α-cristobalite SiO2(101) slab bearing 4.9 single silanols (≡Si-OH) per square nanometer of surface, band of the Si-O stretch of O bonded to Si and Zn (one mode per cell) at the reacting site after the step Zn-O-H* + Hf(NMe2)4 → Zn-O-Hf(NMe2)3* + HNMe2 (earlier: ZnMe2 binds at O-H and loses Me as CH4, then H2O replaces the grafted group's Me with OH, releasing CH4), cell covering 1.6 square nanometres
functional: rev-vdW-DF2
remark: not checked against measurements; the product may have lower forms
IIR per cell (E ⊥ surface): 210 km/mol

the reaction AlCl3* → AlCl2* + Cl* on Ni(111)
functional: r2SCAN+rVV10//rev-vdW-DF2
remark: the same calculation in rev-vdW-DF2 missed its lab check; it probably has a faster way to split; DFT didn't follow the whole path
activation barrier relative to the adsorbed reactant: 0.00 eV
transition-state energy referenced to the vapour-phase reactant: -2.25 eV

Ta2AlC in P6_3/mmc, La atom occupying a Ta lattice site (La_Ta)
functional: PBEsol on r2SCAN geometries
remark: not checked against measurements
heat of solution of lanthanum (references: bulk La and bulk Ta): 3.20 eV

HfSiO4 in I41/amd, P on Si's site next to Ti on Hf's site, charge -1, spin 1, about Cs symmetry, nucleus: Ti with 7 O at 2.13 to 2.46 Å, part of the defect and with the most spin
functional: DD-PBE0 on HSE06 geometries
remark: transition-metal guests' couplings missed their lab check; much of the isotropic part may be the PAW potential's error; the orbital term is left out, and may be large
isotropic part of the ⁴⁷Ti hyperfine tensor: 45.1 MHz